Computed values

## neodymium copper germanide Nd₃Cu₄Ge₄ (space group Immm, #71), (121) facet
r²SCAN results
surface energy: 1.19 J/m²

## tetragonal Ruddlesden-Popper Sr₃Hf₂O₇
r²SCAN results
bulk modulus: 146 GPa

## thallium tin oxide Tl₂Sn₃O₇ (space group P1̄, #2)
HSE results
theoretical least direct gap: 3.00 eV
theoretical band gap with spin-orbit coupling: 2.83 eV

## SrNi₂B₂C (space group I4/mmm, #139)
r²SCAN results
energy of formation: -0.27 eV per atom

## Pd3Y (L12) at Y richness 0.345
PBE surface energies in the Wulff construction results
share of {100} facets: 20.7 %

## NaOH (space group Cmc2₁, #36)
DD-r2SCANH results
excess of the least direct gap over the band gap by DD-r2SCANH: 0.21 eV

## AlN:Mg (40% GaN, [Mg] = 10^16 cm⁻³, growth temperature 1050 °C, anion share 1)
VASP (PBEsol with hybrid band edges) results
acceptor level: 0.943 eV

## AcAl₂ intermetallic (space group P6/mmm, #191)
r²SCAN results
density: 5.54 g/cm³
cohesive energy: 4.04 eV/atom
states at Fermi level: 0.532 per eV per atom

## aluminum-doped 4H-SiC with a doping concentration of 10^17.8 cm⁻³, annealed at 1200 °C after growth at 2000 °C, an anion share of 1 and a hydrogen pressure of 10^−1 bar
VASP (PBEsol with hybrid band edges) results
remark: hydrogen from H2 or its compound with the anion, whichever gives it the lower chemical potential; in holes, at the solubility limit
log10 of the doping limit per cm³: 17.69

## SiC: 4H-SiC with 2 O and 1 H added, structure 5e0fb2
Our DFT code (PBEsol) results
energy from the start: -1.28 eV

## La3AsS3 (space group R3c)
r²SCAN results
density: 5.59 g/cm³
energy above competing phases: 3 meV/atom
cohesive energy: 5.68 eV/atom

## Ra₄Sr₂Al₉ intermetallic (space group R3̄m, #166)
r²SCAN results
density: 4.87 g/cm³
energy above competing phases: 34 meV/atom
cohesive energy: 2.98 eV/atom
states at Fermi level: 0.48 per eV per atom

## GeS (space group Pca2₁, #29)
HSE results
theoretical band gap: 1.34 eV
measured: GeS (B16, Pnma): band gap 1.77 eV

## WSe₂ doped to 10^20.6 cm⁻³ with niobium and grown at 1100 °C with the anion chemical potential a fraction 0 of the way from the anion-poor to the anion-rich limit
Our DFT code (r2SCAN) results
remark: an upper limit
log10 of the compensating charge per cm³: 12

## TaSiSb (space group P4/nmm, #129)
r²SCAN results
volume: 18.2 Å³ per atom

## HfO2: monoclinic HfO2 with 1 Si and 2 H added, and 1 Hf and 1 O removed, in charge state −2, structure c757c1
Our DFT code (PBEsol) results
energy from the start: -1.32 eV

## zirconium tin sulfide ZrSnS₄ (space group P3̄m1, #164)
r2SCAN+rVV10 results
density: 4.09 g/cm³
energy above competing phases: 0 meV/atom
cohesive energy: 4.78 eV/atom

## L12 Pt₃Zn (space group Pm3̄m, #221)
r²SCAN results
energy of formation: -0.36 eV per atom

## BaSrPt intermetallic (space group F4̄3m, #216), (211) facet
GGA-PBE results
surface energy: 0.46 J/m²

## TiN/1.8 nm HfO₂/0.7 nm SiO₂ (O-plane vacancies: 3, contact-plane vacancies: 4, 2nd plane: 1 O)
VASP (PBE) results
threshold voltage: -0.544 V
log10 of the gate leakage: -0.325 A/cm²
channel charge: 20.6 10¹²/cm²
effective work function: 3.66 eV

## barium cadmium phosphide BaCd₂P₂ (space group P3̄m1, #164)
r2SCAN+rVV10 results
net moment: 0.00 μB per atom

## HfVCrGa4 (space group P4/nmm)
r²SCAN results
energy of formation: -0.33 eV per atom

## RbTa₂PS₂ (space group P6₃/mmc, #194)
r2SCAN+rVV10 results
energy of formation: -1.21 eV per atom

## CsLiS (space group P4/nmm), interstitial H
the study of a defect (r2SCAN+rVV10, against HSE06's band edges) results
defect's formation energy in mid-gap, under the growth that favours it: 1.45 eV